Calculated properties

- C-site S near the boundary between SiO$_2$ and polar-face 4H-SiC, 1.2 Å deep in 4H-SiC from interface 1, SiO$_2$ on the (0001) Si face, 4-fold Si-coordinated site: HSE06 (remark: one site in one model; a metastable level; this method missed its lab check; includes rebonding) ε$_{vert}$(0 → +1) − E$_{VBM}$ of 4H-SiC 1.62 eV, reorganisation energy released in charge state +1 after vertical charge transition from 0 0.93 eV, mass-weighted displacement ΔQ between charge states +1 and 0 2.4 amu^½ Å
- interstitial C near the interface of Al2O3 on 4H-SiC(0001), 4.4 Å into the amorphous Al2O3 from interface 2, the C face, (000-1), of 4H-SiC against Al2O3, bonded to 1 Al + 2 O at charge +2, bonded to 3 Al + 1 O at charge -2: HSE06 (remark: one site in one model; includes a wider rearrangement of the stack; this method missed its lab check; includes rebonding) ε$_{vert}$(0 → -1) − E$_{VBM}$ of 4H-SiC 3.24 eV, reorganisation energy released in charge state -1 after vertical charge transition from 0 1.39 eV, ε$_{vert}$(-1 → 0) − E$_{VBM}$ of 4H-SiC 0.35 eV, reorganisation energy released in charge state 0 after vertical charge transition from -1 1.50 eV, mass-weighted displacement ΔQ between charge states 0 and -1 3.2 amu^½ Å